Compound; Symmetry; Case; Theory; Remark; Result
Ag₂SiTe₃; Cmc2₁, #36; -; PET-OMat-S (machine-learned potential); -; lowest optical phonon at the zone centre (negative if imaginary) 20.37 cm⁻¹
(110) intermetallic TaAu₅ surface; C2/m, #12; film thickness 8.3 Å; r2SCAN+D3(BJ)-ATM; -; calculated band gap 0.00 eV
Y₆C₃Se₂; C2/m, #12; -; HSEsol; -; density of states within about 0.4 eV of the Fermi level 0.330 states/eV per atom
LaAuAs (lanthanum gold arsenide); P6₃/mmc, #194; Ag substituting for Au, site fraction 1/8; TM; -; density of states within about 0.4 eV of the Fermi level 0.652 states/eV per atom
Ta2Pt4Ni3; -; (001) film, about 8 Å thick (on the ordered crystal's own axes), with Cu for the outermost Ni; DFT-HSE06; -; density of states within about 0.2 eV of the Fermi level 0.501 states/eV per atom
intermetallic Zr₂Ni₃CuGa₂; P3m1, #156; Pb substituting for Ga (next to 3 Cu and 3 Ni), site fraction 1/8; r2SCAN+SOC; -; density of states within about 0.4 eV of the Fermi level 0.521 states/eV per atom
BaSr8MgLa2; Imm2; -; r2SCAN+SOC; doubtful: it includes the strain energy of another functional's geometry; energy of mixing from BaSr4La and Sr4MgLa in the Amm2 structure 8.323 meV/atom
Y₄BiTe₃ (yttrium bismuth telluride); I4/mmm, #139; (100) slab, film thickness 6.1 Å; DFT-PBEsol; -; work function 3.53 eV